First-principles data

## Ba2Au2AsP (P-6m2)
r2SCAN+rVV10 results
ρλ product along the least favorable axis: 723 ×10⁻¹⁶ Ω m²

## Ti9Zn2Ga (P4/mmm)
r²SCAN results
ħω_p: 2.47 eV
Fermi velocity v$_F$ (rms): 2.13 ×10⁵ m/s
ρ$_0$ × λ: 18.6 ×10⁻¹⁶ Ω m²
lowest plasma frequency ω$_p$: 2.36 eV
Drude plasma energy (maximum over directions): 2.68 eV
resistivity–mean free path product along the best axis: 17.4 ×10⁻¹⁶ Ω m²